DFT-PBE run on AlCo₂Lu₆ [Immm] finished: cell volume per atom = 23 Å3/atom
DFT-PBE run on IrNiSi2 [Pmn21], +1.5% biaxial strain in the (001) plane finished: cell volume per atom = 14 Å3/atom
PBEsol+D3 run on Ga₂PBr [R3m] finished: cell volume per atom = 25 Å3/atom
DFT-PBE run on MnFe4Ni11 [Cm], +1.2% biaxial strain in the (010) plane finished: cell volume per atom = 11 Å3/atom
DFT (r2SCAN) run on MoSi2-type Au2Al [I4/mmm], at 16 GPa finished: cell volume per atom = 15 Å3/atom
PET-OMat-S (machine-learned potential) run on Ga4Al2P3As3 [Cm], +2% uniaxial strain along [010] finished: cell volume per atom = 22 Å3/atom
DFT-PBEsol run on ZrBaS₃ [P6₃/mmc] finished: cell volume per atom = 24 Å3/atom
DFT-PBEsol run on LaLiSb₂O₇ [I4̄m2] finished: cell volume per atom = 14 Å3/atom